{"compound": "monoclinic HfO2", "space_group": "P21/c", "system": "Mg on Hf's site next to Ta on Hf's site, in its lowest form at each charge", "method": "DD-r²SCAN", "remark": "not checked against measurements", "relaxation volume at charge -1, Fermi level at the top of the valence band [Å³]": -2.8, "relaxation volume ΔV_rel of the -1 charge state, Fermi energy at the conduction band edge [Å³]": -4.1, "strain derivative of the defect formation energy, dE_f/dε, for biaxial tension in the (001) plane, q = -1, E_F at the VBM [meV/%]": 61, "strain coefficient of the formation energy for uniaxial stress along [100], tension positive, charge state q = -1, E_F = VBM [meV/%]": -24}
{"compound": "4H-SiC", "system": "defect pair of a phosphorus substitutional on silicon and a chlorine substitutional on carbon, ground-state configuration in each charge state", "method": "DD-r²SCAN", "remark": "not checked against measurements", "relaxation volume at charge +1, Fermi level at the top of the valence band [Å³]": 11.3, "relaxation volume ΔV_rel of the +1 charge state, Fermi energy at the conduction band edge [Å³]": 11.8, "strain derivative of the defect formation energy, dE_f/dε, for biaxial tension in the (001) plane, q = +1, E_F at the VBM [meV/%]": -262, "strain derivative of the defect formation energy for uniaxial stress along [100] (tensile strain positive), charge state +1, E_F at the VBM, minimum over defect orientations [meV/%]": -113, "formation energy change per unit tensile strain under [100] uniaxial stress, highest value over orientations, q = +1, E_F at the valence band maximum [meV/%]": -88}
{"compound": "alpha-quartz SiO2", "space_group": "P3221", "system": "S on O's site next to interstitial Na, in its lowest form at each charge", "method": "r2SCAN", "remark": "depends on the cell's size; not checked against measurements", "relaxation volume at charge -1, Fermi level at the top of the valence band [Å³]": 43.0, "relaxation volume ΔV_rel of the -1 charge state, Fermi energy at the conduction band edge [Å³]": 28.1, "strain derivative of the defect formation energy, dE_f/dε, for biaxial tension in the (001) plane, q = -1, E_F at the VBM [meV/%]": -157, "strain derivative of the defect formation energy for uniaxial stress along [100] (tensile strain positive), charge state -1, E_F at the VBM, minimum over defect orientations [meV/%]": -102, "formation energy change per unit tensile strain under [100] uniaxial stress, highest value over orientations, q = -1, E_F at the valence band maximum [meV/%]": -34}
{"compound": "sapphire (Al2O3)", "system": "defect pair of a zinc substitutional on aluminum and a zinc substitutional on aluminum, ground-state configuration in each charge state", "method": "HSEsol", "remark": "the spin is unsure; not checked against measurements", "relaxation volume at charge +1, Fermi level at the top of the valence band [Å³]": 7.9, "relaxation volume ΔV_rel of the +1 charge state, Fermi energy at the conduction band edge [Å³]": 15.9}